Computed values

SrSi6N8 [#44], shear strain of +3% between the [001] and [100] directions | PET-OMat-S (machine-learned potential) | strain-induced change in total energy: 4.192 meV per atom | shear stress: 3.571 GPa
rock-salt silicon carbide [#225], biaxial ε_∥ = +3%, (001) plane | non-SCC DFTB (tight binding) | strain-induced change in total energy: 85.37 meV per atom | mean in-plane stress (negative in compression): 36.05 GPa
CuPt-ordered In2PAs [R3m], +0.5% uniaxial strain along [0001] | r2SCAN meta-GGA | strain-induced change in total energy: 0.213 meV per atom | uniaxial stress (+ tensile, − compressive): 0.513 GPa
HfMoN2 [P-6m2], +2% biaxial strain in the (0001) plane, other dimensions held | PET-MAD-S 1.6 (machine-learned potential) | strain-induced change in total energy: 15.31 meV per atom | mean in-plane stress (negative in compression): 11.39 GPa
CdZn4S4Se [#160], uniaxial ε_[11-20] = -3.6%, ε_⊥ = 0 | MACE-MPA-0 (machine-learned potential) | strain-induced change in total energy: 9.090 meV per atom | uniaxial stress (+ tensile, − compressive): -3.787 GPa
Pt4Ni2Ge3 [#38], uniaxial ε_[001] = +1%, ε_⊥ = 0 | DFT (PBEsol) | strain-induced change in total energy: 1.130 meV per atom | uniaxial stress (+ tensile, − compressive): 2.598 GPa
SnPbSi2Ge4 [#82], biaxial ε_∥ = -2%, (001) plane | PET-OMat-S (machine-learned potential) | strain-induced change in total energy: 5.954 meV per atom | mean in-plane stress (negative in compression): -1.881 GPa
wurtzite copper(I) iodide, +1% uniaxial strain parallel to [0001] | DFT (PBE) | strain-induced change in total energy: 0.460 meV per atom | uniaxial stress (+ tensile, − compressive): 0.598 GPa
ordered Sn0.1Si0.4Ge0.5 [#160], biaxially strained by +2% in the (11-20) plane, cell otherwise fixed | MACE-MPA-0 (machine-learned potential) | strain-induced change in total energy: 9.563 meV per atom | mean in-plane stress (negative in compression): 3.142 GPa
CdHgSTe [P3m1], +1.6% biaxial strain in the (0001) plane | revPBE | strain-induced change in total energy: 3.090 meV per atom | mean in-plane stress (negative in compression): 0.943 GPa
ZrMo3S8 [#25], biaxial ε_∥ = +1.2%, (010) plane | PBE+D3(BJ) | strain-induced change in total energy: 3.624 meV per atom | mean in-plane stress (negative in compression): 2.799 GPa
Al3P2As [#156], biaxial ε_∥ = -2.4%, (0001) plane | GFN1-xTB (tight binding) | strain-induced change in total energy: 12.19 meV per atom | mean in-plane stress (negative in compression): -3.951 GPa